r²SCAN predicts that InSbNAs (P3m1) (on the lattice of InGaNAs) has a mean nearest-neighbor separation of 2.250 Å and a ⟨dNN⟩ (Sb site, 3-fold coordination) of 2.157 Å.